DFT results

[DFT (PBEsol)] BaHCl (space group P4/nmm), (100) surface, 4.3 Å film: IP = 5.34 eV
[DFT (PBE)] Sr2MgReO6 (space group Fm-3m) (remark: doubtful): DOS near E_F (about ±0.4 eV) = 0.321 states/eV per atom, degree of spin polarisation around E_F = 58.68 %
[DFT (PBE)] simple cubic Ge (space group Pm-3m), V_Ge (q = 0), pure-element reservoirs, 32-atom supercell (remark: doubtful): ΔE_f = 0.57 eV [measured: Ge (Fd-3m): vacancy formation energy 2 eV (quenching)]
[DFT (PBEsol)] Ta2Nb2Mo2C3(0 0 1) surface (space group C2/m), 14.0 Å thick film: DOS near E_F (about ±0.2 eV) = 0.525 states/eV per atom
[DFT (PBEsol)] B5N3As2 (space group R3m), Sn_As (site 2 of 2), dopant: Sn, 25%: DOS near E_F (about ±0.4 eV) = 0.118 states/eV per atom
[DFT (LDA)] TiSb2, (101) film, about 11 Å thick, with Sn for the outermost Sb: calculated band-gap energy = 0.00 eV
[HSE06@PBE] Si(1 1 0) surface (space group C2/m), 10.2 Å thick hydrogen-passivated film: calculated band-gap energy = 2.04 eV [measured: bulk Si (cubic, Fd-3m): band gap 1.11 eV]
[DFT (r2SCAN)] calcite-type AlBO3, Sn_Al, 1 of 8 replaced (remark: doubtful): largest atomic spin magnetic moment = 0.216 Bohr magnetons